gas-phase reaction between Al(CH3)3 and OH yielding Al(CH2)(CH3)2 and H2O by abstraction | transition-state theory with Eckart tunneling on PW6B95-D3(BJ)//ωB97X-D3(BJ) (remark: in ωB97M-V at 300 °C it's limited by collisions, so only an upper bound; overstated, as the saddle lies below the reactants; the pair may be trapped as a complex) | base-10 logarithm of the limiting high-pressure rate constant k∞ in cm³ molecule⁻¹ s⁻¹ at 100 °C -9.2 | base-10 logarithm of the limiting high-pressure rate constant k∞ in cm³ molecule⁻¹ s⁻¹ at 200 °C -9.2 | base-10 logarithm of the limiting high-pressure rate constant k∞ in cm³ molecule⁻¹ s⁻¹ at 300 °C -9.1 | base-10 logarithm of the limiting high-pressure rate constant k∞ in cm³ molecule⁻¹ s⁻¹ at 400 °C -9.1